monoclinic SSeSiSn2Te2 (Cm, No. 8); DFT-HSE06 (remark: doubtful: the cell and its end members may not have kept one structure); energy relative to the composition-weighted average of Sn2SiSe3S and Sn2SiTe3S in their Cm forms 18.3 meV atom⁻¹